crystal, space group, case, functional, remark, result
monoclinic Sn3Mg2O8, C2/m, -, r2SCAN+D3(BJ)-ATM, -, mean electronic dielectric constant ε∞ 3.433; long-wavelength refractive index n∞ averaged over polarisation directions 1.853
hexagonal La2LiC3O9F, P-6m2, -, DFT-r2SCAN, -, mean electronic dielectric constant ε∞ 3.019; long-wavelength refractive index n∞ averaged over polarisation directions 1.738; linear birefringence (e-ray index minus o-ray index) -0.169
orthorhombic K2Se, Fdd2, -, DFT-r2SCAN, -, mean electronic dielectric constant ε∞ 3.302; long-wavelength refractive index n∞ averaged over polarisation directions 1.817
orthorhombic KTe, Pbam, constrained to the RbTe lattice, DFT-r2SCAN, doubtful, mean electronic dielectric constant ε∞ 5.322; long-wavelength refractive index n∞ averaged over polarisation directions 2.307
rhombohedral Y4Ba3O9, R3, -, DFT-r2SCAN, -, mean electronic dielectric constant ε∞ 3.897; long-wavelength refractive index n∞ averaged over polarisation directions 1.974; linear birefringence (e-ray index minus o-ray index) 0.015
RuBiSe, P21/c, -, DFT-PBEsol, doubtful, mean electronic dielectric constant ε∞ 29.69; long-wavelength refractive index n∞ averaged over polarisation directions 5.449
trigonal Cd4Mg2S3Se3, P3m1, external pressure of 4.5 GPa, DFT-PBEsol, doubtful, mean electronic dielectric constant ε∞ 5.926; long-wavelength refractive index n∞ averaged over polarisation directions 2.434
LuNbO4, P2/c, -, DFT-r2SCAN, -, mean electronic dielectric constant ε∞ 4.693; long-wavelength refractive index n∞ averaged over polarisation directions 2.166
K2WO2F4, C2/m, -, DFT-PBEsol, -, mean electronic dielectric constant ε∞ 2.623; long-wavelength refractive index n∞ averaged over polarisation directions 1.619; wavenumber of the lowest-lying optical phonon at the Brillouin zone centre (negative if imaginary) 16.07 1/cm
K2Ag2ZrSe4, C2/m, -, AK13, doubtful, mean electronic dielectric constant ε∞ 6.509; long-wavelength refractive index n∞ averaged over polarisation directions 2.551
BeZn4SSe4, R3m, on the lattice of BeCd4SSe4, DFT-PBEsol, doubtful, mean electronic dielectric constant ε∞ 7.391; long-wavelength refractive index n∞ averaged over polarisation directions 2.719
tetragonal HgLi2SiSe4, I-42m, -, DFT-PBEsol, -, mean electronic dielectric constant ε∞ 6.960; long-wavelength refractive index n∞ averaged over polarisation directions 2.638
ilmenite-type SnCaO3, -, -, r2SCAN+D3(BJ)-ATM, -, mean electronic dielectric constant ε∞ 3.578; long-wavelength refractive index n∞ averaged over polarisation directions 1.892; linear birefringence (e-ray index minus o-ray index) -0.085
monoclinic Au2SiSe3, Cc, -, DFT-PBEsol, doubtful, mean electronic dielectric constant ε∞ 12.73; long-wavelength refractive index n∞ averaged over polarisation directions 3.568
monoclinic Al4SiGe3P4, Cm, (001)-plane biaxial strain: +1%, DFT-r2SCAN, doubtful, mean electronic dielectric constant ε∞ 9.660; long-wavelength refractive index n∞ averaged over polarisation directions 3.108
monoclinic Na3Fr2I3Cl2, Cm, -, DFT-r2SCAN, -, mean electronic dielectric constant ε∞ 2.774; long-wavelength refractive index n∞ averaged over polarisation directions 1.665